{"compound": "second intermediate in the aqueous cleavage of the Si-H bond of SiH(NH2)2-H (a cluster model of hydrogen-rich nitride or polysilazane) by F⁻", "system": "3 further explicit waters, etchant at 1 mol/L, associative path; at this point: adduct", "method": "ωB97M-V/SMD//B3LYP-D4", "Si-H Wiberg bond order (bond to the leaving group)": 0.74, "intrinsic atomic orbital charge on the central Si [e]": 1.33, "intrinsic atomic orbital charge on the leaving H [e]": -0.32}
{"compound": "V_O defect in the interface region of a-SiO2 on a-InGaZnO4", "system": "d_int = 1.5 Å (in a-SiO2, from interface #2)", "method": "TASK", "remark": "one site in one model; shallow levels aren't counted; includes a wider rearrangement of the stack", "stable charge across the gap of amorphous InGaZnO4 [e]": 2}
{"compound": "amorphous SiO2 surface model (OH coverage = 4.1 nm⁻²)", "system": "band of the bend of OH bonded to Si (the higher in wavenumber of 2 such; one mode per cell) at the reacting site after the step O-H* + Si(nPr)(OMe)3 → O-Si(OMe)3* + C3H8, cell covering 1.5 square nanometres", "method": "r2SCAN+rVV10", "remark": "such values missed their lab check in r2SCAN+rVV10; one small patch, and a learned potential made the glass; the product may have lower forms", "harmonic wavenumber [cm-1]": 1192, "harmonic wavenumber with D in place of H [cm-1]": 877}
{"compound": "the reaction SiH(CH3)3* → Si(CH3)3* + H* on Mo(110) precovered with 2.3 acac per nm²", "system": "1.75 nm² cell, acac: acetylacetonate", "method": "rev-vdW-DF2", "remark": "the layer has a lower arrangement that the search missed", "Si-H distance in the transition state (breaking bond) [Å]": 1.85, "magnitude of the transition state's imaginary frequency (rigid slab) [cm-1]": 478, "net Bader charge on the adsorbate in the transition state [e]": -0.26, "zero-point correction to the forward barrier [eV]": -0.04}